Simulation summary

NbHf2ScGe8 [Imm2, orthorhombic] by r2SCAN meta-GGA => mass density 8.47 g/cc, energy above the convex hull of competing phases 43 meV/atom, atomization energy per atom 4.96 eV per atom, density of states at the Fermi energy 0.27 per eV per atom
EuLiN [P4_2/mmc, tetragonal] by r2SCAN meta-GGA => mass density 5.82 g/cc, energy above the convex hull of competing phases 21 meV/atom, atomization energy per atom 3.62 eV per atom, density of states at the Fermi energy 0.25 per eV per atom